Calculated properties

| compound | case | theory | remark | minimum energy thermochemically required for the reaction at 0 K [eV] |
|---|---|---|---|---|
| gas-phase dissociative electron attachment e⁻ + Zn(CH2SiMe3)Cl → Zn(CH2SiMe3)⁻ + Cl | - | PBE0-D3(BJ)//ωB97X-D3(BJ) | not checked against measurements | 3.59 |
| gas-phase dissociative ionization e⁻ + [Al(NMe2)3]2 → Al(NMe2)3⁺ + Al(NMe2)3 + 2 e⁻ | - | ωB97M-V//ωB97X-D3(BJ) | not checked against measurements | 9.61 |
| the gas-phase dissociative electron attachment e⁻ + HNiPr2 → CH3CHNHCH(CH3)2⁻ + CH3 | parent molecule: diisopropylamine | CCSD(T)//ωB97X-D3(BJ) | not checked against measurements | 3.76 |
| gas-phase dissociative ionization e⁻ + ZnEt(nBu) → Zn(nBu) + C2H5⁺ + 2 e⁻ | - | ωB97M-V//ωB97X-D3(BJ) | not checked against measurements | 10.85 |
| gas-phase dissociative electron attachment e⁻ + BMe2(NEtMe) → BMe(NEtMe)⁻ + CH3 | - | B2GP-PLYP-D3(BJ)//ωB97X-D3(BJ) | not checked against measurements | 4.43 |
| electron-induced fragmentation of a free Au(C<sub>2</sub>H<sub>4</sub>) molecule into a singly charged gold cation, neutral C<sub>2</sub>H<sub>4</sub> and 2 outgoing electrons | - | ωB97M-V//ωB97X-D3(BJ) | not checked against measurements | 9.36 |
| dissociative electron attachment to gas-phase TaCl<sub>4</sub>(O<sub>2</sub>CH) forming O<sub>2</sub>CH⁻ and TaCl<sub>4</sub> | - | ωB97M-V//ωB97X-D3(BJ) | not checked against measurements | 0.72 |
| dissociative electron attachment to gas-phase Ga(CF<sub>3</sub>) giving CF<sub>3</sub>⁻ and Ga | - | r²SCAN-D4//ωB97X-D3(BJ) | not checked against measurements | 1.08 |